{"compound": "Sc2O", "space_group": "Pn-3m", "method": "DFT-r2SCAN", "density [g/cc]": 3.16, "cohesive energy E_c [eV/atom]": 5.59, "density of states at the Fermi energy [per eV per atom]": 0.828}
{"compound": "trigonal Ta2Hf2C3Se2", "space_group": "P-3m1, #164", "method": "r2SCAN+rVV10", "density [g/cc]": 11.13, "energy relative to competing phases [meV per atom]": 134, "cohesive energy E_c [eV/atom]": 7.48, "density of states at the Fermi energy [per eV per atom]": 0.31}
{"compound": "rhombohedral Te3Se3", "space_group": "R-3, #148", "method": "DFT-r2SCAN", "density [g/cc]": 5.12, "energy relative to competing phases [meV per atom]": 19, "cohesive energy E_c [eV/atom]": 2.39}
{"compound": "monoclinic Ag2Ni3Mn3FePdAs2O24P4", "space_group": "C2, #5", "method": "r2SCAN+U", "density [g/cc]": 4.91, "energy relative to competing phases [meV per atom]": 27}
{"compound": "CaLaC4", "space_group": "I41/amd", "method": "DFT-r2SCAN", "density [g/cc]": 3.82, "energy relative to competing phases [meV per atom]": 54, "cohesive energy E_c [eV/atom]": 6.31, "density of states at the Fermi energy [per eV per atom]": 0.15}
{"compound": "trigonal Ti2Bi2O7", "space_group": "P3_2, #145", "method": "DFT-r2SCAN", "density [g/cc]": 7.27, "energy relative to competing phases [meV per atom]": 22, "cohesive energy E_c [eV/atom]": 5.49}
{"compound": "tetragonal TlPd5As", "space_group": "P4/mmm, #123", "method": "r2SCAN+rVV10", "density [g/cc]": 11.70, "energy relative to competing phases [meV per atom]": 107, "cohesive energy E_c [eV/atom]": 4.23, "density of states at the Fermi energy [per eV per atom]": 0.23}
{"compound": "cubic W7V", "space_group": "Im-3m, #229", "method": "DFT-r2SCAN", "density [g/cc]": 17.80, "energy relative to competing phases [meV per atom]": -2, "cohesive energy E_c [eV/atom]": 7.61, "density of states at the Fermi energy [per eV per atom]": 0.38}
{"compound": "tetragonal Bi2Li4O", "space_group": "I4/mmm, #139", "method": "vdW-DF3-opt2", "density [g/cc]": 6.33, "energy relative to competing phases [meV per atom]": 193, "density of states at the Fermi energy [per eV per atom]": 0.20}
{"compound": "Ni2MnS3", "space_group": "R-3c", "method": "DFT-r2SCAN", "density [g/cc]": 4.96, "energy relative to competing phases [meV per atom]": 32, "cohesive energy E_c [eV/atom]": 4.23}
{"compound": "RbRhTe2", "space_group": "R-3m", "method": "r2SCAN+rVV10", "density [g/cc]": 6.34, "energy relative to competing phases [meV per atom]": 18, "cohesive energy E_c [eV/atom]": 3.61}
{"compound": "LuPtSn", "space_group": "F-43m", "method": "DFT (LDA)", "density [g/cc]": 12.25, "energy relative to competing phases [meV per atom]": 52, "density of states at the Fermi energy [per eV per atom]": 0.90}